First-principles data

zinc monoxide, Li replacing Zn next to S replacing O, charge 0, spin 1/2, about Cs symmetry, nucleus: Zn with 3 O at 1.93 to 1.95 Å and 1 S at 2.30 Å, 2.3 Å from the atom with the most spin by PBEsol on HSE06 geometries (remark: this charge is never the stable one) -> ⁶⁷Zn electric quadrupole coupling e²qQ/h 15.9 MHz, spin density integrated over the atom's Voronoi cell 0.015 electrons
corundum (aluminum(III) oxide), Zn replacing Al next to interstitial H, charge -1, spin 1/2, about C3 symmetry, nucleus: Zn with 1 H at 1.77 Å and 6 O at 1.99 to 2.15 Å, part of the defect, 1.77 Å from the atom with the most spin by r²SCAN on HSE06 geometries (remark: this charge is never the stable one) -> ⁶⁷Zn electric quadrupole coupling e²qQ/h 3.44 MHz, spin density integrated over the atom's Voronoi cell 0.029 electrons
InGaZnO4 (space group P2/m), Li on Zn's site next to Mg on Zn's site, Ga and Zn ordered in rows, charge 0, spin 1/2, about C1 symmetry, nucleus: Zn with 4 O at 1.97 to 2.03 Å, 2.03 Å from the atom with the most spin by DFT-HSE06 -> ⁶⁷Zn electric quadrupole coupling e²qQ/h 13.3 MHz, quadrupolar asymmetry parameter ηQ 0.42, spin density integrated over the atom's Voronoi cell -0.001 electrons, net s-electron spin within the atom's projector augmented-wave sphere -0.004 electrons, PAW-sphere p spin population of the atom -0.005 electrons, d-projected spin magnetization within the atom's PAW sphere 0.007 electrons
cassiterite (tin(IV) oxide), Zn replacing Sn next to Zn replacing Sn, charge -3, spin 1/2, about Cs symmetry, nucleus: Zn with 6 O at 2.05 to 2.21 Å, part of the defect, 2.21 Å from the atom with the most spin by PBEsol on HSE06 geometries (remark: a mean over unlike nuclei or directions; another electronic state than HSE06's) -> ⁶⁷Zn electric quadrupole coupling e²qQ/h 13.2 MHz, spin density integrated over the atom's Voronoi cell 0.039 electrons